{"formula": "1T-PtSe2", "sg": "P-3m1", "case": "(0001) biaxial strain, ε_∥ = +2%, ε_⊥ = 0", "xc": "LDA", "calculated band gap [eV]": 0.00, "lab value": "PtSe2 (1T, P-3m1): band gap = 0.62 eV (film, bilayer, scanning tunneling spectroscopy)"}
{"formula": "Ti2SnBa3O9", "sg": "P4/mmm", "case": "same cell size and shape as Pb3SnTi2O9", "xc": "PBE", "mean distance to the nearest neighbour [Å]": 2.152, "mean distance from the Ba site to its 12 nearest neighbours [Å]": 2.844}
{"formula": "ordered PbGe1.5Si3.5", "sg": "Cm", "xc": "LDA", "energy of formation [eV/atom]": 0.17}
{"formula": "BaAlBO3F2", "sg": "P-62c", "case": "-1.5% uniaxial strain along [0001]", "xc": "WC", "remark": "doubtful", "hole mass (harmonic mean over directions) [m_e]": 4.008}
{"formula": "L12 FePt3", "sg": "Pm-3m", "xc": "PBEsol", "remark": "not the ground state", "density of states within about 0.2 eV of the Fermi level [states/eV per atom]": 1.128, "mean Fermi velocity [10⁵ m/s]": 3.184, "spin polarisation near the Fermi level [%]": -37.39, "shear modulus (Hill average) [GPa]": 91.11, "Young's modulus (Hill average) [GPa]": 244.3, "elastic constant C11 [GPa]": 342.2}
{"formula": "AlGa2P2Sb", "sg": "Imm2", "xc": "PET-MAD-S 1.6 (machine-learned potential)", "remark": "without LO-TO splitting", "top optical phonon [cm-1]": 407}
{"formula": "InGaAlN3", "sg": "Cm", "xc": "PBE", "volume [Å³/atom]": 12.7}
{"formula": "LaH3", "sg": "Fm-3m", "case": "+1% uniaxial strain along [110]", "xc": "revPBE", "energy relative to the unstrained cell [meV/atom]": 0.221, "uniaxial stress, positive in tension [GPa]": 0.704}